Simulation summary

[GFN1-xTB (tight binding)] SnSi3 (P3m1): Hill shear modulus = 31.65 GPa, modulus of elasticity (Hill average) = 83.11 GPa, C11 = 118.3 GPa, C12 = 50.68 GPa, C13 = 44.49 GPa, C33 = 152.8 GPa